Simulation summary

CHCHCHC(CH)CHC(ads) → CCHCHC(CH)CHC(ads) + H(ads) on the Ru(0001) surface; r²SCAN+rVV10//rev-vdW-DF2 (remark: the same calculation in rev-vdW-DF2 missed its lab check); reaction barrier measured from the adsorbed reactant 0.25 eV
the reaction SiH3* → SiH2* + H* on Ni/Si-terminated NiSi(111); rev-vdW-DF2 (remark: this method missed its lab check); reaction barrier measured from the adsorbed reactant 0.41 eV
MoO(OH)(ads) → MoO₂(ads) + H(ads) on the Mo(110) surface; optB88-vdW//rev-vdW-DF2 (remark: the same calculation in rev-vdW-DF2 missed its lab check); reaction barrier measured from the adsorbed reactant 0.68 eV
reaction Ir(MeCp)* → Ir(cyclo[C(CH2)CHCHCHCH])* + H* on Ir(211); RPBE//rev-vdW-DF2; reaction barrier measured from the adsorbed reactant 0.72 eV